Task: estimate the r2SCAN meta-GGA result for CrFe2SnGe2 (Amm2).
Answer: magnetic moment 1.0 μB per atom

Task: estimate the r2SCAN meta-GGA result for Ni2TiRuO6 (R3).
Answer: magnetic moment 0.2 μB per atom

Q: What does r2SCAN+D3 give for SbAsF$_8$ (P1, triclinic)?
A: The magnetic moment is 0.0 μB per atom.

Q: What does DFT (PBE) give for Ti6FeSb2 (P-62m)?
A: The magnetic moment is 0.0 μB per atom.

Task: estimate the r2SCAN+rVV10 result for Fe$_2$GeSe$_4$ (Pma2, orthorhombic).
Answer: magnetic moment 0.0 μB per atom

Q: What does DFT (PBE) give for Na$_2$PtS$_3$ (C2/m, monoclinic)?
A: The magnetic moment is 0.0 μB per atom.

Q: What does r2SCAN+rVV10 give for Zn$_2$AuGaTe$_4$ (I-42m, tetragonal)?
A: The magnetic moment is 0.0 μB per atom.

Task: estimate the r2SCAN+U+rVV10 result for LiMnO2 (Pnnm).
Answer: magnetic moment 0.0 μB per atom

Q: What does r2SCAN meta-GGA give for Fe$_3$O$_4$ (Imma, orthorhombic)?
A: The magnetic moment is 0.6 μB per atom.
As measured, Fe3O4 (magnetite, Fd-3m) has a saturation moment per atom of 0.586 μB (0 K).

Task: estimate the r2SCAN meta-GGA result for BiSc$_2$ZrO$_4$ (P4/mmm, tetragonal).
Answer: magnetic moment 0.0 μB per atom

Task: estimate the r2SCAN meta-GGA result for GdC$_6$ (R-3m, rhombohedral).
Answer: magnetic moment 0.0 μB per atom

Task: estimate the r2SCAN meta-GGA result for ZrNi$_3$H$_4$ (P6$_3$mc, hexagonal).
Answer: magnetic moment 0.0 μB per atom

Task: estimate the r2SCAN+rVV10 result for Cu2CoCl6 (Pnnm).
Answer: magnetic moment 0.6 μB per atom

Q: What does r2SCAN+rVV10 give for ordered Cs$_{0.25}$Li$_{0.75}$F (P4/nmm, tetragonal)?
A: The magnetic moment is 0.0 μB per atom.

Task: estimate the r2SCAN meta-GGA result for CsYMo$_2$O$_8$ (P-3m1, trigonal).
Answer: magnetic moment 0.0 μB per atom

Q: What does r2SCAN meta-GGA give for CrMnFe$_4$As$_2$ (P2$_1$/m, monoclinic)?
A: The magnetic moment is 0.0 μB per atom.